Computed values

DFT (r2SCAN) predicts that tetragonal AgNaO [I4/mmm] has an electronic permittivity behind the polarons of 4.30, a static permittivity behind the polarons of 6.1 and a mean energy of the longitudinal polar phonons of 46 meV. DFT (r2SCAN) predicts that monoclinic Na₂S₄SnZn [Pc] has an electronic permittivity behind the polarons of 4.23, a static permittivity behind the polarons of 7.1 and a mean energy of the longitudinal polar phonons of 36 meV.